First-principles data

Within DFT-r2SCAN, a vacancy of Zr in ZrSiO4 (space group I41/amd) (charge -2) (remark: such values missed their lab check, which had only other elements) is found to have an initial-state Zr 3d BE shift vs. pristine bulk (one atom, 3.5 Å from defect center) of -1.10 eV, an initial-state Zr 3d core-level binding energy shift relative to pristine bulk for an atom 3.6 Å from the defect center (3rd highest value among 3 inequivalent site types at that distance) of -1.11 eV, an initial-state Zr 3d core-level shift (ΔBE) from pristine bulk for one atom in the shell 3.6 Å from the defect center, ranked 2nd of the shell's 3 site classes by decreasing value of -0.77 eV and an initial-state Zr 3d core-level binding-energy shift relative to the perfect crystal (single atom 3.6 Å from the defect center, highest value among 3 inequivalent sites at that distance) of -0.46 eV.